First-principles data

[PBEsol+D3] K4Au4Se7S [Imm2] (remark: doubtful: it includes the strain energy of another functional's geometry): ΔE_mix vs. P4/mbm KAuSe2 and P4/mbm KAuS2 = 1.460 meV/atom
[HSE06] orthorhombic Au4K4S7Se [No. 44]: ΔE_mix vs. P4/mbm KAuSe2 and P4/mbm KAuS2 = 2.299 meV/atom